Simulation summary

ZrHfSe2Te2, freestanding sheet, biaxial in-plane strain ε = +3.6% by DFT (PBE) (remark: doubtful) -> EA 4.76 eV
FePdNiPt in P4/mmm by r2SCAN meta-GGA -> density of electronic states g(E) within roughly 0.2 eV on either side of the Fermi level 0.575 states/eV per atom, spin polarization around the Fermi energy -50.09 %, maximum site-projected spin moment 3.331 μ_B
monoclinic PbAg2O2 in #15, -1.5% equibiaxial strain in (001) by DFT (PBE) (remark: doubtful) -> hole effective mass mh* harmonically averaged over directions 1.031 mₑ
hexagonal Hg2Na2CS in #187 by MACE-MPA-0 (machine-learned potential) (remark: doubtful: it relaxed to a cell whose proportions differ from the given one's by over 8%) -> wavenumber of the lowest-lying optical phonon at the Brillouin zone centre (negative if imaginary) -71.73 1/cm